Calculated properties

## pristine GaAs(110), F atom (bonded to Ga of the surface) of reacted F2 (split into F (on As) and F (on Ga)), θ = 0.74 nm⁻²
HSE06 ΔSCF on r²SCAN+rVV10 geometries results
remark: not checked against measurements; other products may be lower
F 1s binding energy shift relative to F bonded to F in gas-phase F2: -8.69 eV

## low-cristobalite SiO2(101) (single-silanol coverage: 4.9 nm⁻²), band of the Si-O stretch of OH bonded to Hf and Si (mixed with the torsion of OH bonded to Si; 2 modes per cell) at the reacting site before the step Hf-O-H* + ZnEt2 → Hf-O-ZnEt* + C2H6 (earlier: HfCl4 binds at O-H and loses Cl as HCl, then H2O replaces the grafted group's Cl with OH, releasing HCl (three times)), A_cell = 1.6 nm²
rev-vdW-DF2 results
mean bond distance of the stretching bonds: 1.682 angstrom

## gaseous Nb(NMe2)4, name: tetrakis(dimethylamido)niobium
binary-encounter-Bethe (BEB) theory on G0W0 levels//ωB97X-D3(BJ) results
remark: not checked against measurements
total electron-impact ionization cross section at 50 eV: 40.6 Å²
total electron-impact ionization cross section at 70 eV: 42.5 Å²
total electron-impact ionization cross section at 100 eV: 41.0 Å²
total electron-impact ionization cross section at 200 eV: 32.3 Å²
total electron-impact ionization cross section at 500 eV: 18.8 Å²
total electron-impact ionization cross section at 1000 eV: 11.4 Å²

## Al3Ir in No. 194, free-standing [0001] NW (diameter 0.63 nm), 16 atoms per unit cell, composition Al12Ir4, T = 300 K, transport along the wire axis
PBEsol on rescaled r²SCAN geometries results
remark: not checked against measurements; partly reconstructed from the ideal cut; gapped, so only thermal carriers conduct and the value is very unsure
ballistic conductance: 1.02 G₀
ballistic Landauer conductance per cross-sectional area G/A: 0.251 ×10¹⁵ S/m²
ratio of ballistic conductance per cross-sectional area to that of the bulk: 0.640
conductivity normalised by its bulk value at the same constant τ: 0.383